Computed values

* InS (space group P6_3/mmc): r2SCAN meta-GGA total magnetic moment per atom 0.0 Bohr magnetons per atom